Simulation summary

At the r2SCAN+rVV10 level, the potassium nickel vanadium sulfide K$_{2}$NiVS$_{4}$ (Fddd, No. 70) shows a number of 3p electrons per sulfur atom in filled states of 4.8 and a VBM-referenced center of mass of the occupied S 3p partial DOS of -3.23 eV. At the r2SCAN level, EuPdSb (Pnma) shows a number of 5d electrons per europium atom in filled states of 1.7, a number of 4f electrons per europium atom in filled states of 6.8, a mean energy of the filled europium 4f states measured from the Fermi level of -0.33 eV, a number of 4d electrons per palladium atom in filled states of 9.3, a mean energy of the filled palladium 4d states measured from the Fermi level of -2.91 eV and a number of 5s electrons per antimony atom in filled states of 1.4.